First-principles data

We ran HSE06 on A-lanthanum sesquioxide (shear strain of +3.6% between the [11-20] and [1-100] directions) and found that its mean nearest-neighbour (NN) spacing is 2.419 Å, its d_min(La–first shell) is 2.355 Å and its maximum distance from La to its first-shell neighbors is 2.775 Å.